First-principles data

## Rb2LaBiTe2S2 (P2/m)
LDA results
remark: doubtful
hole effective mass (harmonic mean over directions): 0.487 m_0

## MgRaPH (P3m1, #156)
mTASK results
remark: doubtful
hole effective mass (harmonic mean over directions): 0.852 m_0

## Ba₂SeS₂ (Cmc2₁, #36)
r2SCAN+D4 results
remark: doubtful
hole effective mass (harmonic mean over directions): 0.681 m_0

## TlPt₂Hf₂Sb (I-42d, #122)
r²SCAN results
hole effective mass (harmonic mean over directions): 0.349 m_0